Simulation summary

α-ThSi2-type LaSi2 (I41/amd), (001) surface, ending in Si over La by DFT-r2SCAN → E_surf 0.95 J/m^2
ZrNiP2(1 1 2) surface (P4/nmm), P-terminated, with Zr beneath by DFT-r2SCAN → E_surf 1.37 J/m^2
rock-salt InAs (Fm-3m), (110) surface, ending in InAs over InAs by DFT-r2SCAN → E_surf 0.59 J/m^2 [experiment: InAs (F-43m): surface energy 0.43 J/m² (single crystal, (110) face, indentation)]
RhBi3 (Pnma), (001) surface, ending in Bi over Bi and Bi by r2SCAN+rVV10 → E_surf 0.39 J/m^2